formula & symmetry & system & functional & remark & result \\
\hline
Si2CGe & P3m1, No. 156 & neutral antisite C on the Si sublattice (C_Si) (3-fold site), 36-atom supercell, elemental reference states & GGA-PBE & - & defect formation energy 4.64 eV \\
L10 NiFe & P4/mmm & (101) surface, 12.3 Å film & GGA-PBEsol & - & electron work function 4.82 eV \\
InGaO3 (0001) & R-3, No. 148 & 18.8 Å thick & GGA-PBE & doubtful: it includes the strain energy of another functional's geometry & specific surface energy 1.11 J m⁻² \\
Hf3ZrO4S2Te2 & P1 & - & MACE-MPA-0 (machine-learned potential) & - & mean atomic volume 16.8 Å3/atom \\
ordered Sn0.0625Ge0.0625Si0.875 & Cm, No. 8 & neutral Si monovacancy (V_Si) (site 10 of 10), 32-atom supercell, elemental reference states & r²SCAN & doubtful: it includes the strain energy of another functional's geometry & defect formation energy 2.17 eV \\
HfZrN2O & Cm, No. 8 & - & MACE-MPA-0+D3(BJ) (machine-learned potential) & - & compression modulus 204 GPa \\
Cs3KAg2SbBi & Pm, No. 6 & - & r2SCAN+rVV10 & - & theoretical band gap Eg 1.18 eV \\
CoCuAl2 & - & (110) film, roughly 10 angstroms thick & GGA-PBE & - & electron work function 4.71 eV \\